DFT results

r2SCAN+U predicts that TaFeLi4O6 (space group C2, no. 5) has a size of the spin moment per iron atom with spin-orbit interaction included of 3.98 μ_B. r²SCAN gives NiPt5Sb (space group P4/mmm) an absolute value of eQV_zz/h at the antimony nucleus of 93.2 MHz and a highest Sb NQR frequency of 28.0 MHz. r²SCAN gives NiY2Si (space group P21/m, no. 11) an unscreened Drude plasma energy of 2.07 eV, an unscreened plasma energy (minimum over polarisation directions) of 1.06 eV, a lowest volume plasmon energy Ep of 14.35 eV, a solar absorptance at zero transmittance of 47 %, a visible light transmission (VLT) through a 10 nm film of 29 % and a spectral extent of optical hyperbolicity of 0.00 eV. r2SCAN+rVV10 gives In2AuSe (space group Cmc21, no. 36) an average interband contribution to Im(ε) in the 800–2500 nm range of 12.